## outward H diffusion at the Si-terminated h-MoSi$_2$(10$\bar{1}$1) surface, hydrogen at 1.4 atoms per nm², moving from its lowest energy minimum at depths of 2.15 to 4.3 Å to its lowest at depths up to 2.15 Å
RPBE on rescaled rev-vdW-DF2 geometries results
remark: not checked against measurements; not the effective barrier, as the route passes a lower minimum that would trap the atom
energy of the saddle point relative to the starting site (without zero-point energy): 0.11 eV

## subsurface O migration toward the (100) surface of Pd, oxygen at 1.6 atoms per nm², moving from its lowest energy minimum at depths of 2.15 to 4.3 Å to its lowest at depths up to 2.15 Å
RPBE on rescaled rev-vdW-DF2 geometries results
remark: not checked against measurements; not the effective barrier, as the route passes a lower minimum that would trap the atom
energy of the saddle point relative to the starting site (without zero-point energy): 0.73 eV

## inward diffusion of F at the N-terminated ε-TaN(10-11) surface, the most weakly bound atom of an adsorbed layer of 4.8 F atoms/nm² (4 per cell), with the others left on the surface, from its most stable site up to 2.15 Å deep to that 2.15 to 4.3 Å deep
RPBE on rescaled rev-vdW-DF2 geometries results
remark: not checked against measurements; metastable, as a structure with a displaced host atom lies lower; the saddle leads to a state with a displaced host atom; not the effective barrier, as the route passes a lower minimum that would trap the atom
energy of the saddle point relative to the starting site (without zero-point energy): 0.41 eV

## O out-diffusion at the Si/Ti-terminated C54-TiSi$_2$(131) surface, axes a < b < c, the most weakly bound atom of an adsorbed layer of 9.5 O atoms/nm² (7 per cell), with the others left on the surface, from its most stable site 2.15 to 4.3 Å deep to that up to 2.15 Å deep
BEEF-vdW on rescaled rev-vdW-DF2 geometries results
remark: not checked against measurements; a lower route may have been missed; not the effective barrier, as the route passes a lower minimum that would trap the atom
energy of the saddle point relative to the starting site (without zero-point energy): 0.41 eV

## near-surface outward diffusion of atomic H in the Al-terminated RuAl(100) slab, most weakly bound atom of a 9.8 atoms/nm² H adlayer (7 per cell), the rest remaining adsorbed, from its most stable site at a depth of 2.15–4.3 Å to its most stable subsurface site within 2.15 Å of the surface
r2SCAN+rVV10 on rescaled rev-vdW-DF2 geometries results
remark: not checked against measurements; not the effective barrier, as the route passes a lower minimum that would trap the atom
energy of the saddle point relative to the starting site (without zero-point energy): 0.32 eV

## inward diffusive transport of N at the mixed Ni–Si termination of NiSi(010), axis order b < a < c, weakest-bound atom of the adsorbed N layer, 5.2 nm⁻² or 3 per cell, with the others on the surface, most stable site (depth ≤ 2.15 Å) to most stable site (depth 2.15–4.3 Å)
BEEF-vdW on rescaled rev-vdW-DF2 geometries results
remark: not checked against measurements; not the effective barrier, as the route passes a lower minimum that would trap the atom
energy of the saddle point relative to the starting site (without zero-point energy): 1.37 eV